Within r2SCAN on HSE06 geometries, a nitrogen dopant on an oxygen site in tetragonal GeO2 (charge +2, spin 1/2, about C1 symmetry, nucleus: Ge with 5 O at 1.83 to 1.91 Å and 1 N at 2.04 Å, 2.04 Å from the atom with the most spin) (remark: this charge is never the stable one; the isotropic part lacks core polarization) is found to have an a_iso(⁷³Ge) of 8.45 MHz and a uniaxial part (A∥ − A_iso)/2 of the Ge-73 hyperfine tensor of 0.29 MHz. C on Si's site next to interstitial H in zinc-blende SiGe (F-43m) (an ordered alloy, charge 0, spin 1/2, about C3v symmetry, nucleus: Ge with 4 Si at 2.39 to 2.40 Å, 3.65 Å from the atom with the most spin, mean of 3 alike) was studied in PBEsol on HSE06 geometries (remark: the isotropic part lacks core polarization), where its a_iso(⁷³Ge) equals -14.9 MHz and its uniaxial part (A∥ − A_iso)/2 of the Ge-73 hyperfine tensor equals -1.45 MHz. Within DD-PBE0 on HSE06 geometries, a divacancy (V2) in diamond-cubic Ge (at the measured lattice, charge -1, spin 1/2, about Cs symmetry, nucleus: Ge with 4 Ge at 2.45 to 2.50 Å, 4.48 Å from the atom with the most spin, mean of 2 alike) (remark: this charge is never the stable one; may be spin-contaminated; the isotropic part lacks core polarization) is found to have an a_iso(⁷³Ge) of -4.45 MHz and a uniaxial part (A∥ − A_iso)/2 of the Ge-73 hyperfine tensor of -0.69 MHz. Within r2SCAN on HSE06 geometries, a germanium dopant on a silicon site next to an oxygen vacancy in alpha-quartz O2Si (P3221) (charge +1, spin 1/2, about C1 symmetry, nucleus: Ge with 3 O at 1.75 Å, part of the defect and with the most spin) (remark: this charge is never the stable one; the isotropic part lacks core polarization) is found to have an a_iso(⁷³Ge) of -642 MHz and a uniaxial part (A∥ − A_iso)/2 of the Ge-73 hyperfine tensor of -22.2 MHz.